Ge3Si2C (space group I-4m2), (100) surface, 7.4 Å film, hydrogen-capped; HSE06; theoretical minimum vertical band gap 1.078 eV